Calculated properties

We ran rev-vdW-DF2//r²SCAN+rVV10 on the etch step (*Si)(*SiH)2SiF + HF(g) + NH3(g) → (*SiH)2SiF2 + *SiH + NH3(g) (HF breaking the Si-Si back bond, with NH3 as the proton's relay) on Si(110) with a monolayer of H (one on each outermost Si atom) (supercell cross-section 1.25 nm²) (remark: not checked against measurements) and found that its coadsorption energy E<sub>coads</sub> of both reactant molecules (negative = bound) is -0.96 eV, its net energy change from isolated reactants to isolated products is -0.89 eV, its reaction energy from separated reactants to adsorbed products is -1.09 eV and its desorption energy E<sub>des</sub> of the volatile product is 0.20 eV.

When the H<sub>i</sub>-Ti<sub>Hf</sub> complex in HfO<sub>2</sub> in Pca2<sub>1</sub> (charge +2, spin 1/2, about C1 symmetry, nucleus: O with 3 Hf at 2.06 to 2.17 Å, 2.77 Å from the atom with the most spin) is calculated with HSE06 (remark: the electron may be partly the host's own), the ¹⁷O Fermi contact term is -3.91 MHz, the A<sub>dip</sub>(¹⁷O) (A∥ = A<sub>iso</sub> + 2A_dip) is -4.23 MHz, the ¹⁷O quadrupolar coupling constant C<sub>Q</sub> is 1.12 MHz, the EFG asymmetry (V<sub>xx</sub> − V<sub>yy</sub>)/V<sub>zz</sub> is 0.70, the ∫(ρ↑ − ρ↓) dV over the atom's Voronoi cell is 0.023 electrons and the local s-channel spin population (PAW-sphere projection) is 0.001 electrons.

When gaseous InMe3(py) (name: trimethyl(pyridine)indium) is calculated with binary-encounter-Bethe (BEB) theory on G0W0 levels//ωB97X-D3(BJ) (remark: this method missed its lab check), the peak electron-impact TICS is 28.4 Å².

When the reaction BCl3 → BCl2* + Cl* (dissociative adsorption) on bare TiN(100) (1.16 nm² cell) is calculated with r²SCAN+rVV10, the ΔZPE‡ (transition state minus adsorbed state) is 0.00 eV, the ZPE contribution to the saddle-point energy relative to the separated reactants is 0.02 eV, the zero-point energy correction to the adsorption energy before reaction is 0.02 eV and the zero-point correction to ΔE<sub>rxn</sub>, from the separated reactants to the product is 0.02 eV.

We ran PBEsol on HSE06 geometries on the W<sub>Hf</sub>-La<sub>Zr</sub> complex in ordered Hf<sub>0.5</sub>Zr<sub>0.5</sub>O<sub>2</sub> in Pc (polar orthorhombic phase, Hf and Zr in alternate (001) planes, charge -1, spin 1, about C1 symmetry, nucleus: W with 7 O at 1.93 to 2.26 Å, part of the defect and with the most spin) (remark: transition-metal guests' couplings missed their lab check; the orbital term is left out, and may be large; the isotropic part lacks core polarization) and found that its anisotropic ¹⁸³W hyperfine coupling constant b (A∥ = a + 2b) is 8.80 MHz.

When Ca<sub>i</sub> migration in cubic Y<sub>2</sub>O<sub>3</sub> (path: the lowest for long-range travel, charge +2) is calculated with HSE06 (remark: not checked against measurements), the lowest principal value of the elastic dipole difference, saddle point minus orientation-averaged ground state (positive = expansive) is -5.3 eV, the second-largest eigenvalue of the migration dipole tensor P<sub>sad</sub> − ⟨P<sub>gs</sub>⟩, ground state averaged over its orientations, positive sign for dilation is 5.0 eV and the largest principal value of the saddle-point elastic dipole tensor relative to the orientationally averaged ground-state dipole tensor (positive for lattice expansion) is 15.9 eV.

When a Zn atom (neighbours O at 1.91, 1.92, 2.00 and 2.03 Å; nearest metal Ga at 2.77 Å; 3.78 Å from the defect) at interstitial H (charge +1; as a hydroxyl; nearest metals Ga at 2.3 Å, In at 2.7 Å, In at 2.7 Å, In at 2.9 Å and In at 2.9 Å) in amorphous mixed oxide of indium, gallium and zinc in the atomic proportions 3:1:2 is calculated with r²SCAN (remark: not checked against measurements; a learned potential made the glass; includes a lasting rearrangement of the glass; without the cell's charged background, about 0.2 eV higher per unit of positive charge; with the core hole its sign may differ), the Zn 1s XPS binding energy shift (initial-state approximation) referenced to the mean of all Zn sites in the defect-free film is -0.02 eV and the Zn 1s binding energy shift without final-state effects, relative to the same atom in the absence of the defect is 0.36 eV.

We ran ωB97M-V/SMD//B3LYP-D4 on the Nb–N hydrolysis step in wet etching of surface-oxidized niobium nitride by pure water (NbO(OH)₂-NHNbO(OH)₂ cluster) (hydrolysis pathway, in pure water, 3 extra water molecules treated explicitly) (remark: this method missed its lab check; the metal has fewer neighbors than in many solids, so may react far more easily than its film; the metal may hold too few waters; ωB97M-V's barriers on metals are below measured ones; forms with a further bridge, which can be much lower, were left out) and found that its gas-phase electronic contribution to ΔG‡ at 25 °C is 9.5 kJ mol⁻¹, its continuum solvation component of the Gibbs free energy barrier at 25 °C is 29.3 kJ mol⁻¹, its ZPE correction to the activation free energy at 25 °C is -8.2 kJ mol⁻¹, its thermal enthalpy contribution to the Gibbs free energy of activation at 25 °C is 1.6 kJ mol⁻¹ and its -TΔS term in the Gibbs free energy barrier at 25 °C is -4.3 kJ mol⁻¹.

We ran GGA-PBEsol on an isolated cobalt adatom on the (111) surface of rhodium subjected to 3% tensile biaxial strain (remark: not checked against measurements) and found that its adatom migration barrier for hopping in the most favorable direction is 0.293 eV.

We ran B3LYP-D4/C-PCM with no outer waters on aqueous [Sb(C3H2O4)(OH)4]⁻ (octahedral, singlet, ligand bound by 2 carboxyl O; ligand, in any protonation state: malonate) and found that its highest harmonic frequency is 3773 cm⁻¹.

When the point defect O<sub>i</sub> in TiSi<sub>2</sub> in Cmcm is calculated with GGA-PBEsol (remark: not checked against measurements), the formation energy above that of the most favorable O site, at the Ti-rich extreme where the formation energy of a native defect falls to zero is 0.90 eV, the formation energy above that of the most favorable O site, at the Si-rich extreme where the formation energy of a native defect falls to zero is 1.01 eV and the ΔE<sub>f</sub> relative to the most stable O site (midpoint chemical potentials) is 0.27 eV.

We ran r²SCAN+rVV10 on HNMe2 adsorbed on β-Si3N4(0001) with 6.0 Cl and 6.0 NH per nm² (molecularly adsorbed at 0.67 per nm²) and found that its distortion energy of the surface on adsorption is 0.00 eV, its adsorbate distortion energy is 0.00 eV, its interaction energy of the strained adsorbate and surface in the distortion/interaction analysis is -0.30 eV and its nonlocal dispersion contribution to the adsorption energy is -0.18 eV.

When an O atom (bonded to 3 Ga; 2.81 Å from the defect) at an O vacancy (charge +2; the missing O was bonded to 3 Ga; nearest metals Ga at 1.9 Å, Ga at 2.2 Å, Ga at 2.3 Å, Ga at 3.0 Å and Ga at 3.5 Å) in a-GaZnO (Ga:Zn = 5:1) is calculated with HSE06 on r²SCAN geometries (remark: such values missed their lab check; a learned potential made the glass), the ¹⁷O C_Q is 4.63 MHz.

We ran r²SCAN on B on Ga's site next to Li on Ga's site in wurtzite GaN in P63mc (net spin 1 μB at charge +1 and 0 μB at charge 0, in a metastable form at charge +1) (remark: the same atoms are lower as another defect; the spin is unsure; one charge would lose its carrier to a band; such energies were too low in their lab check) and found that its vertical emission energy for radiative electron capture at charge state +1 is 2.17 eV and its vertical photoionisation energy for hole release from charge state +1 is 0.20 eV.

When C on N's site next to O on N's site in wurtzite AlN in P63mc (charge 0, Cs symmetry, atom: the defect's C, with 4 Al as neighbours) is calculated with r²SCAN, the on-site force constant along the stiffest axis (all other atoms fixed) is 27.6 eV/Å², the on-site force constant along the intermediate principal axis (all other atoms fixed) is 25.3 eV/Å² and the smallest eigenvalue of the on-site force-constant matrix with all other atoms held fixed is 24.2 eV/Å².

We ran r²SCAN+rVV10//rev-vdW-DF2 on the reaction AlH2(iPr-amd)* → AlH(iPr-amd)* + H* on Al-terminated Ni2Al3(10-11) (iPr-amd: N,N'-diisopropylacetamidinate) (remark: the same calculation in rev-vdW-DF2 missed its lab check) and found that its barrier height from the adsorbed reactant to the transition state is 0.51 eV and its E<sub>a</sub>,app (from the gas-phase reactant) is -1.81 eV.

When interstitial H in amorphous SnO2 (156-atom sample no. 6) is calculated with HISS + transition-state theory with r²SCAN prefactors (remark: a learned potential made the glass; the activation energy is too high, to judge by measurements on In-Ga-Zn oxides), the log₁₀(D / cm² s⁻¹) in charge state +1 at 100 °C is -21.4, the log₁₀(D / cm² s⁻¹) in charge state +1 at 200 °C is -17.4, the log₁₀(D / cm² s⁻¹) in charge state +1 at 300 °C is -14.8 and the log₁₀(D / cm² s⁻¹) in charge state +1 at 400 °C is -12.9.

We ran LC-ωPBE-D3(BJ)/SMD//B3LYP-D4 on the aqueous cleavage of the Zr-N bond of Zr(OH)3-NHZr(OH)3 (a cluster model of the oxidised surface of a nitride of Zr) by OH⁻ (3 further explicit waters, etchant at 1 mol/L, hydrolysis) (remark: this method missed its lab check; includes the metal's uptake of water; the metal may hold too few waters; forms with a further bridge, which can be much lower, were left out) and found that its reactant-complex free energy at 25 °C, referenced to the free reactants is -179.6 kJ mol⁻¹, its Gibbs energy of the activated complex for zirconium–nitrogen bond rupture minus that of the isolated reactants at 25 °C is -118.7 kJ mol⁻¹ and its Gibbs free energy change from the separated reactants to the product complex at 25 °C is -210.6 kJ mol⁻¹.

We ran r²SCAN+rVV10 on a free-standing fluorite (Fm-3m) CeO<sub>2</sub>(110) slab with 8 cation layers (2 HCl adsorbed on each surface per 42 Å² cell) (remark: not checked against measurements; sensitive to the arrangement of H) and found that its effective coordination number in cation layer 1, counted from the surface with the higher vacuum level is 6.5, its effective coordination number in cation layer 2, counted from the surface with the higher vacuum level is 7.8, its effective coordination number in cation layer 3, counted from the surface with the higher vacuum level is 8.0, its effective coordination number in cation layer 4, counted from the surface with the higher vacuum level is 8.0, its effective coordination number in cation layer 5, counted from the surface with the higher vacuum level is 8.0 and its effective coordination number in cation layer 6, counted from the surface with the higher vacuum level is 8.0.

We ran r²SCAN with half a core hole on an O atom (neighbours Ga at 1.86 Å (which has 4 O), Ga at 1.89 Å (6 O), In at 2.17 Å (6 O)) in a-InGaO (In:Ga = 2:1) (melt-quench model no. 8, without defects, 1 eV smearing, energy calibration from the experimental ZnO peak position) (remark: not checked against measurements; a learned potential made the glass) and found that its O K-edge XANES peak height (absolute cross section, peak 1 of 2) is 1.12 Mb and its σ<sub>abs</sub> at O K-edge peak 2 of 2 is 0.99 Mb.

When the point defect N<sub>i</sub> in α-Al<sub>2</sub>O<sub>3</sub> (net magnetization 1 μB (q = 0), 0 μB (q = -1), metastable geometry for q = -1) is calculated with r²SCAN + one-dimensional multiphonon theory with HSE06 coupling (remark: other routes probably dominate; such values missed their lab check badly, and real capture can be far faster), the σ<sub>p</sub> (direct multiphonon, 300 K, q = -1) is 3e-18 cm².

When an O vacancy with added H and F near the interface of SiO2 on the polar faces of 4H-SiC (0.9 Å into the a-SiO<sub>2</sub> from interface 1, (0001) Si face of 4H-SiC in contact with SiO<sub>2</sub>) is calculated with TASK (remark: one site in one model; one charge is only metastable; its depth differs with its charge; the same calculation in HSE06 missed its lab check), the E(+1/0) − E<sub>V</sub> in terms of the 4H-SiC valence band edge is -0.56 eV.

We ran r²SCAN on HSE06 geometries on the point defect Y<sub>C</sub> in C in Fd-3m (charge 0, spin 1/2, about Cs symmetry, nucleus: Y with 12 C at 1.94 to 2.65 Å, part of the defect, 1.94 Å from the atom with the most spin) (remark: hardly checked against measurements for such a metal; the orbital term is left out, and may be large; the isotropic part lacks core polarization) and found that its ⁸⁹Y Fermi contact coupling a<sub>iso</sub> is 1.22 MHz and its A<sub>dip</sub>(⁸⁹Y) (A∥ = A<sub>iso</sub> + 2A_dip) is -20.9 MHz.

When an In atom (bonded to 6 O; 2.72 Å from the defect) at interstitial H (charge +1; as a hydroxyl; nearest metals In at 2.4 Å, In at 2.7 Å, In at 2.8 Å, In at 2.9 Å and In at 3.7 Å) in amorphous In2O3 is calculated with r²SCAN (remark: such values missed their lab check, which had only other elements; a learned potential made the glass), the ¹¹⁵In nuclear quadrupole coupling constant (C_Q) is -152 MHz and the electric-field-gradient (EFG) asymmetry η is 0.32.

When a loss peak (mostly the antisymmetric C-H stretch of CH3 bonded to N; the lower in wavenumber of 2 such) in the infrared difference spectrum (after less before, reacting groups only, field normal to the surface, 20 cm-1 line width) of the step O-H* + O-SiMe2(NMe2)* → (O)2SiMe2* + HNMe2 (earlier: SiMe2(NMe2)2 binds at O-H and loses NMe2 as HNMe2) on amorphous InGaZnO4 with 6.9 OH per nm² (1.2 nm² cell) is calculated with r²SCAN+rVV10 (remark: such values missed their lab check in r2SCAN+rVV10; one small patch, and a learned potential made the glass; the product may have lower forms), the vibrational frequency in the harmonic approximation is 3025 cm⁻¹.

When the point defect C<sub>B</sub> in BN in F-43m (spin state with total moment 0 μB for defect charge +1 and 1 μB for defect charge 0) is calculated with HISS (remark: one charge is never the lowest (negative U); such values missed their lab check), the vertical electron photoionization energy of the defect in charge state 0 is 3.20 eV and the classical (Franck-Condon) emission energy for radiative hole capture at charge 0 is 3.45 eV.

When an isolated 1.06 nm thick (110) slab of AuAl<sub>2</sub> in Fm-3m (number of atomic layers: 5, T: 300 K, transport axis: [1-10]) is calculated with RPBE on rescaled r²SCAN geometries (remark: not checked against measurements), the ballistic conductance per unit width is 9.13 G₀/nm, the G<sub>ballistic</sub>/A is 0.657 ×10¹⁵ S/m², the ballistic conductance per area normalized to the bulk value is 0.940 and the electrical conductivity normalized to the bulk value for the same constant relaxation time is 0.729.

When F on O's site in amorphous In-Zn oxide (In:Zn = 1:5) (at an O site originally bonded to Zn at 1.96 Å, Zn at 1.99 Å, Zn at 2.01 Å, Zn at 2.09 Å) is calculated with r²SCAN (remark: a learned potential made the glass; not checked against measurements; one site in one model; includes a lasting rearrangement of the glass), the O vacancy filling energy relative to ½F<sub>2</sub> (q = 0 empty, q = +1 filled, E<sub>F</sub> at the CBM, negative if exothermic) is -5.59 eV and the O vacancy filling energy relative to ½F<sub>2</sub> (q = +2 empty, q = +1 filled, E<sub>F</sub> at the CBM, negative if exothermic) is -4.67 eV.

When the conversion of gaseous Nb((CH<sub>3</sub>)<sub>3</sub>CN)(N(CH<sub>3</sub>)<sub>2</sub>)3 and Si<sub>2</sub>H<sub>6</sub> into gaseous Nb(SiH<sub>3</sub>NC(CH<sub>3</sub>)<sub>3</sub>)(N(CH<sub>3</sub>)<sub>2</sub>)3(SiH<sub>3</sub>) via addition is calculated with PBE0-D3(BJ)//ωB97X-D3(BJ) (remark: not checked against measurements), the Δ‡H at 298 K (singlet PES, referenced to separated reactants) is 68.4 kJ mol⁻¹.

We ran rev-vdW-DF2 on the reaction SiH2Cl2* → SiH2Cl* + Cl* on Si-terminated TaSi2(10-12) precovered with 11.8 Si per nm² (1.53 nm² cell) (remark: not checked against measurements) and found that its Δ<sub>r</sub>E for separately adsorbed species is -1.03 eV.

We ran HSE06 on the N<sub>i</sub>-Si<sub>C</sub> complex in 4H-SiC (global-minimum configuration found for each charge state) (remark: the pair may not be bound; not checked against measurements) and found that its P<sub>min</sub> (q = -1, E<sub>F</sub> at VBM), lowest principal value of the elastic dipole tensor P<sub>ij</sub> (P > 0 for expansion) is 30.1 eV, its elastic dipole tensor, middle principal component, q = -1, E<sub>F</sub> at VBM, positive if the defect expands the lattice is 33.6 eV and its largest eigenvalue of the defect force-dipole tensor at charge -1, with the Fermi level at the valence band edge (positive when the defect expands the lattice) is 48.4 eV.

When an isolated 1.7 nm thick (010) slab of HfSi<sub>2</sub> in Cmcm (11-atomic-layer slab, both surfaces Si-terminated, unrelaxed spacing of 2.10 Å to the subsurface Hf layer, T = 300 K, transport along [001]) is calculated with r²SCAN (remark: not checked against measurements), the G<sub>ball</sub>/W (ΔE<sub>F</sub> = -0.2 eV) is 13.2 G₀/nm, the G<sub>ball</sub>/W (ΔE<sub>F</sub> = -0.1 eV) is 13.0 G₀/nm, the G<sub>ball</sub>/W (ΔE<sub>F</sub> = +0.1 eV) is 11.2 G₀/nm and the G<sub>ball</sub>/W (ΔE<sub>F</sub> = +0.2 eV) is 11.1 G₀/nm.